At the rev-vdW-DF2 level, Mo self-diffusion along the metastable form of the coincidence interface of Mo(110) with two sheets of graphene (matched at 16:22 surface cells, rotated by 6.2°, graphene strained by -0.1% and -2.6%) (remark: the same calculation in r2SCAN missed its lab check; an idealized interface; the clean interface may be only metastable) shows a Mo vacancy formation energy of 0.65 eV and a self-interstitial formation energy E_f^SIA of Mo of 2.96 eV.

At the RPBE level, NH₃ on the bare ruthenium (0001) surface (coverage 0.99 per nm², intact) (remark: the same calculation in r2SCAN+rVV10 missed its lab check) shows a binding energy to the surface (negative if bound) of -0.68 eV.

According to binary-encounter-Bethe (BEB) theory on Hartree-Fock orbitals with an ωB97M-V threshold, gaseous TeOF (name: fluorooxotellurium) (remark: not checked against measurements) has a Maxwellian electron-impact ionization rate coefficient at Te = 2 eV of 1.5e-16 m³/s, a Maxwellian electron-impact ionization rate coefficient at Te = 3 eV of 1.2e-15 m³/s, a Maxwellian electron-impact ionization rate coefficient at Te = 5 eV of 7.4e-15 m³/s and a Maxwellian electron-impact ionization rate coefficient at Te = 10 eV of 3.9e-14 m³/s.

According to ωB97M-V/SMD//B3LYP-D4, the aqueous cleavage of the Sn-O bond of Sn(OH)3-OSn(OH)3 (a cluster model of SnO2) by H2O2 (keeping its O-O bond) (3 further explicit waters, etchant at 1 mol/L, a path on which the metal first binds the new group) (remark: this method missed its lab check; the metal has fewer neighbors than in many solids, so may react far more easily than its film; the metal may hold too few waters; ωB97M-V's barriers on metals are below measured ones; forms with a further bridge, which can be much lower, were left out) has an effective activation Gibbs energy at 25 °C (maximum rise above the lowest preceding minimum, reactants included) of 49.2 kJ mol⁻¹ and a log10(k_Eyring/s⁻¹) per bond at 25 °C with 1 mol/L etchant of 4.2.

At the r2SCAN+rVV10 level, polar orthorhombic (Pca21) ZrO2 with Gd on 12.5% of the cation sites and Ta on 12.5% of the cation sites (stress-free, one quasi-random Zr24Gd4Ta4O64 cell) shows an effective CN of Gd of 6.7, an average bond length of Gd of 2.290 Å, an effective CN of Zr of 6.7, an average bond length of Zr of 2.148 Å, an effective CN of Ta of 6.3 and an average bond length of Ta of 2.035 Å.

According to CCSD(T)//ωB97X-D3(BJ), gaseous Co(OH)2 (name: dihydroxocobalt) (remark: not checked against measurements; spin-contaminated) has a vertical first electron affinity of 1.11 eV, an EA (adiabatic) of 1.31 eV and an anion VDE of 1.59 eV.

At the HSE06 + transition-state theory with a kT/h prefactor level, intact Zn–O bond near the amorphous HfO₂/amorphous InGaZn₄O₇ interface (0.2 Å into the amorphous HfO2 from interface 1, total charge 0, reaction: among the atoms of Zn-O + H2O, a step that breaks O-Hf and O-H and forms Ga-O, Zn-O, Zn-O, O-Hf and O-H) (remark: one path at one site in one model; a more direct path may be much lower; an end point may not be fully relaxed; not checked against measurements) shows a log10 of the ZPE-corrected forward rate constant in s⁻¹ at 125 °C of 4.4 and a log10 of the ZPE-corrected forward rate constant in s⁻¹ at 400 °C of 8.1.

According to HSE06-D3//r2SCAN+rVV10, HfCl4 adsorbed on bare InP(110) (coverage 0.68 per nm², intact) (remark: the same calculation in r2SCAN+rVV10 missed its lab check) has a binding energy to the surface (negative if bound) of -1.77 eV.

At the transition-state theory on rev-vdW-DF2//r2SCAN+rVV10 level, the reaction O-Si(SiCl3)Cl2* + H2O → O-Si(SiCl3)Cl(OH)* + HCl (co-reactant's ligand exchange; following O-H* + Si2Cl6 → O-Si(SiCl3)Cl2* + HCl; the grafted Si is bonded to one O of the surface; SiCl3 = trichlorosilyl) on α-cristobalite SiO₂(101) with 4.9 single Si-OH groups per nm² (1.63 nm² cell) (remark: r2SCAN+rVV10 missed its lab check on barriers) shows a log10 of the reaction rate per free site in s⁻¹ from the gas at 1 Torr and 100 °C of 1.5, a log10 of the reaction rate per free site in s⁻¹ from the gas at 1 Torr and 200 °C of 1.6, a log10 of the reaction rate per free site in s⁻¹ from the gas at 1 Torr and 300 °C of 1.7, a log10 of the reaction rate per free site in s⁻¹ from the gas at 1 Torr and 400 °C of 1.8, a log10 of the rate constant in s⁻¹ from the adsorbed state at 100 °C of 4.9 and a log10 of the rate constant in s⁻¹ from the adsorbed state at 200 °C of 6.5.

At the LAK on r2SCAN geometries level, an O atom (bonded to 3 In; to 4 In without the defect; 2.74 Å from the defect) at an O vacancy holding two H (charge 0; as two H on metals; the missing O was bonded to 4 In; nearest metals In at 2.1 Å, In at 2.1 Å, In at 2.3 Å, In at 2.5 Å and In at 3.5 Å) in a-InZnO (In:Zn = 1:1) (remark: such values missed their lab check; a learned potential made the glass; includes a lasting rearrangement of the glass) shows a ¹⁷O QCC (C_Q) of 4.53 MHz.

According to scalar-relativistic r2SCAN, a pair of neutral C and Ni atoms in vacuum (lowest electronic state found, the interaction energy over the bare nuclei's repulsion) (remark: not checked against measurements) has a screening function at an interatomic distance of 1.4 Å of -0.00180.

According to a collision-limit estimate on ωB97M(2)//PBE0-D3(BJ), the gas-phase reaction GeCl3(OPh) → GeCl3 + OPh (remark: not checked against measurements) has a log10(k∞,max/s⁻¹) at 200 °C of -12.7, a log10(k∞,max/s⁻¹) at 300 °C of -7.0 and a log10(k∞,max/s⁻¹) at 400 °C of -3.0.